DFT results

formula  symmetry  case  theory  remark  result
bare Ni(111) surface  -  ordered monolayer of the phosphonic acid C12H11O3P (R-PO(OH)2 → RPO3H* + ½ H2, R = biphenyl-4-yl), coverage 4.81 molecules nm⁻², 2 per surface cell  rev-vdW-DF2  -  avg. no. of bonds to substrate 2 per molecule; mean molecule–substrate oxygen–nickel bond distance 1.96 angstrom
a-InZnO (In:Zn = 5:1)  -  O atom (bonded to 3 In and 1 Zn; 3.67 Å from the defect) at interstitial H (charge -1; as a hydroxyl; nearest metals Zn at 2.2 Å, In at 2.4 Å, In at 2.5 Å, In at 2.7 Å and In at 3.1 Å)  LAK on r2SCAN geometries  such values missed their lab check; a learned potential made the glass; the structure isn't a minimum in HSE06; it may ionize in a larger cell; metals trap two of the electrons, and in HSE06 such forms are almost never as stable as charge +1; includes a lasting rearrangement of the glass  ¹⁷O quadrupole coupling C_Q (eQV_zz/h) 1.35 MHz
reaction (CH3)2NNH2* → N(CH3)2* + NH2* on Ru(0001) precovered with 1.3 hfac per nm²  -  1.59 nm² cell, hfac: hexafluoroacetylacetonate  r2SCAN+rVV10//rev-vdW-DF2  the same calculation in rev-vdW-DF2 missed its lab check on clean surfaces' barriers; the clean surface's cell may differ in width  change in apparent activation energy relative to the clean surface, both measured from the gas phase -0.41 eV
CaAl₂  Fd3̄m  C_Ca-derived rearranged defect  r2SCAN + defect scattering theory  not checked against measurements; a host atom left its site as it relaxed  residual resistivity increase per at.% of defects, dilute limit 32.0 μΩ cm per at.%